Calculated properties

Task: estimate the PBEsol ΔSCF on r2SCAN+rVV10 geometries result for an I atom (bonded to Si of the surface) of reacted SiH2I2 (split into H2ISi (on Si) and I (on Si)) on bare (100)-oriented silicon surface with asymmetric dimers in a primitive (2×2) pattern (coverage = 0.85/nm2) (remark: its lab check passed, but had no case like this; other products may be lower).
Answer: I 3d5/2 binding energy (referenced to the vacuum level of the adsorbate-free surface, calibrated to one measured line) 624.65 eV

Task: estimate the PBEsol ΔSCF on r2SCAN+rVV10 geometries result for an I atom (in ISi; bonded to Si) of reacted SiI4 (split into ISi (on O and Ru) and 3 × I (on Ru)) on Ru(0001) surface with a 1/4 ML p(2×2) oxygen adlayer in hcp hollow sites (coverage = 0.99/nm2) (remark: its lab check passed, but had no case like this; other products may be lower).
Answer: I 3d5/2 XPS peak position on a Fermi-referenced binding-energy scale calibrated with one measured line 619.54 eV

Q: What does PBEsol ΔSCF on r2SCAN+rVV10 geometries give for an I atom (bonded to Al of the surface; one of 2 alike) of reacted SiH2I2 (split into SiH (on O), H (on Al) and 2 × I (on Al)) on Al₂O₃(0001) (α phase, clean surface) (coverage = 0.73/nm2) (remark: its lab check passed, but had no case like this; other products may be lower)?
A: The I 3d5/2 binding energy (referenced to the vacuum level of the adsorbate-free surface, calibrated to one measured line) is 623.75 eV.

Task: estimate the HSE06 ΔSCF on r2SCAN+rVV10 geometries result for an I atom (bonded to Ga; one of 3 alike) of gaseous gallium triiodide (GaI3) (isolated molecule) (remark: its lab check passed, but lacked some of these elements).
Answer: I 3d5/2 ionization potential (IP, relative to vacuum, aligned to one experimental line) 626.51 eV and EB(I 3d5/2) − EB(I 3d5/2, I bonded to H in HI gas) -1.05 eV

Task: estimate the HSE06 ΔSCF on r2SCAN+rVV10 geometries result for an I atom (bonded to Si of the surface; accepting an H bond from N) of reacted HfI4 (split into HfI3 (on N) and I (on Si)) on a-Si₃N₄ with 4.3 NH₂ sites and 4.3 NH sites per nm² of surface (coverage = 0.86/nm2) (remark: its lab check passed, but had no case like this; one small patch, and a learned potential made the glass; the surface is metastable, as it has a lower form; other products may be lower).
Answer: I 3d5/2 binding energy (referenced to the vacuum level of the adsorbate-free surface, calibrated to one measured line) 623.62 eV

Task: estimate the HSE06 ΔSCF on r2SCAN+rVV10 geometries result for an I atom (in H2ISi; bonded to Si; accepting an H bond from O) of the adsorbed product of the step O-H* + SiH2I2 → O-SiH2I* + HI on amorphous SiO₂ with 4.1 OH groups/nm² (coverage = 0.69/nm2) (remark: its lab check passed, but had no case like this; one small patch, and a learned potential made the glass; the surface is metastable, as it has a lower form; the product may have lower forms).
Answer: I 3d5/2 binding energy (referenced to the vacuum level of the adsorbate-free surface, calibrated to one measured line) 626.35 eV

Q: What does r2SCAN ΔSCF on r2SCAN+rVV10 geometries give for an I atom (bonded to Si, and to Ga of the surface) of intact adsorbed SiH2I2 on bare amorphous InGaZnO4 (coverage 0.86 per nm²) (remark: its lab check passed, but had no case like this; one small patch, and a learned potential made the glass; at best metastable, as a reacted form is lower)?
A: The I 3d5/2 binding energy (referenced to the vacuum level of the adsorbate-free surface, calibrated to one measured line) is 625.52 eV.

Q: What does PBEsol ΔSCF on r2SCAN+rVV10 geometries give for an I atom (bonded to 3 Rh of the surface; one of 2 alike) of reacted SiH2I2 (split into SiH (on Rh), H (on Rh) and 2 × I (on Rh)) on bare (111)-oriented rhodium surface (coverage = 1.01/nm2) (remark: its lab check passed, but had no case like this; other products may be lower)?
A: The I 3d5/2 XPS peak position on a Fermi-referenced binding-energy scale calibrated with one measured line is 619.79 eV.

Task: estimate the PBEsol ΔSCF on r2SCAN+rVV10 geometries result for an I atom (bonded to Sb; one of 3 alike) of gaseous antimony triiodide (SbI3) (free molecule) (remark: its lab check passed, but lacked some of these elements).
Answer: I 3d5/2 ionization potential (IP, relative to vacuum, aligned to one experimental line) 626.15 eV and EB(I 3d5/2) − EB(I 3d5/2, I bonded to H in HI gas) -1.41 eV

Q: What does r2SCAN ΔSCF on r2SCAN+rVV10 geometries give for an I atom (bonded to Hf, and to 2 Ru of the surface; one of 2 alike) of intact adsorbed HfI4 on bare RuAl(110) (coverage 1.00 per nm²) (remark: its lab check passed, but had no case like this; partly dissociated, with a bond stretched by over 18%)?
A: The I 3d5/2 XPS peak position on a Fermi-referenced binding-energy scale calibrated with one measured line is 619.86 eV.

Q: What does r2SCAN ΔSCF on r2SCAN+rVV10 geometries give for an I atom (bonded to Hf, and to 3 Ir of the surface) of intact adsorbed HfI4 on bare (111)-oriented iridium surface (coverage = 0.98/nm2) (remark: its lab check passed, but had no case like this; partly dissociated, with a bond stretched by over 18%; at best metastable, as a reacted form is lower)?
A: The I 3d5/2 XPS peak position on a Fermi-referenced binding-energy scale calibrated with one measured line is 619.98 eV.

Q: What does PBEsol ΔSCF on r2SCAN+rVV10 geometries give for an I atom (in H2ISi; bonded to Si, and to Zr of the surface) of reacted SiH2I2 (split into H2ISi (on O and Zr) and I (on Zr)) on bare monoclinic ZrO2(-111) (coverage 0.75 per nm²) (remark: its lab check passed, but had no case like this; other products may be lower)?
A: The I 3d5/2 binding energy (referenced to the vacuum level of the adsorbate-free surface, calibrated to one measured line) is 625.50 eV.

Task: estimate the r2SCAN ΔSCF on r2SCAN+rVV10 geometries result for an I atom (bonded to 3 Mo of the surface; one of 2 alike) of reacted SiH2I2 (split into Si (on Mo), 2 × H (on Mo) and 2 × I (on Mo)) on bare (110)-oriented molybdenum surface (coverage = 0.89/nm2) (remark: its lab check passed, but had no case like this; other products may be lower).
Answer: I 3d5/2 XPS peak position on a Fermi-referenced binding-energy scale calibrated with one measured line 620.19 eV

Task: estimate the r2SCAN ΔSCF on r2SCAN+rVV10 geometries result for an I atom (bonded to C, and to 2 Cu of the surface) of intact adsorbed CH3I on bare (111)-oriented copper surface (coverage = 1.14/nm2) (remark: its lab check passed, but had no case like this).
Answer: I 3d5/2 XPS peak position on a Fermi-referenced binding-energy scale calibrated with one measured line 620.57 eV

Q: What does HSE06 ΔSCF on r2SCAN+rVV10 geometries give for an I atom (in H2ISi; bonded to Si, and to Ge of the surface) of reacted SiH2I2 (split into H2ISi (on Ge) and I (on Ge)) on bare (100)-oriented germanium surface with asymmetric dimers in a primitive (2×2) pattern (coverage = 0.78/nm2) (remark: its lab check passed, but had no case like this; other products may be lower)?
A: The I 3d5/2 binding energy (referenced to the vacuum level of the adsorbate-free surface, calibrated to one measured line) is 625.30 eV.

Q: What does r2SCAN ΔSCF on r2SCAN+rVV10 geometries give for an I atom (in I3Ti; bonded to Ti; one of 2 alike) of reacted TiI4 (split into I3Ti (on Ni) and I (on Al and Ni)) on clean NiAl(110) (coverage = 1.08/nm2) (remark: its lab check passed, but had no case like this; other products may be lower)?
A: The I 3d5/2 XPS peak position on a Fermi-referenced binding-energy scale calibrated with one measured line is 619.57 eV.

Q: What does r2SCAN ΔSCF on r2SCAN+rVV10 geometries give for an I atom (bonded to Sn; one of 4 alike) of gaseous tin tetraiodide (SnI4) (free molecule)?
A: The I 3d5/2 ionization potential (IP, relative to vacuum, aligned to one experimental line) is 626.36 eV, the EB(I 3d5/2) − EB(I 3d5/2, I bonded to H in HI gas) is -1.20 eV, the I 3d5/2 initial-state shift vs. H-bound I in HI(g) is 0.20 eV and the final-state contribution to the I 3d5/2 core-level shift relative to I bonded to H in gas-phase HI is -1.40 eV.

Task: estimate the r2SCAN ΔSCF on r2SCAN+rVV10 geometries result for an I atom (bonded to Si, and to Si of the surface) of intact adsorbed SiH2I2 on bare NiSi(010), in the setting Pnma, whose b is the shortest axis (coverage 0.89 per nm²) (remark: its lab check passed, but had no case like this; the thin slab distorts; the surface is metastable, as it has a lower form; partly dissociated, with a bond stretched by over 18%; at best metastable, as a reacted form is lower).
Answer: I 3d5/2 XPS peak position on a Fermi-referenced binding-energy scale calibrated with one measured line 619.89 eV

Task: estimate the HSE06 ΔSCF on r2SCAN+rVV10 geometries result for an I atom (bonded to C) of gaseous iodomethane (CH3I) (free molecule).
Answer: I 3d5/2 ionization potential (IP, relative to vacuum, aligned to one experimental line) 626.71 eV and EB(I 3d5/2) − EB(I 3d5/2, I bonded to H in HI gas) -0.85 eV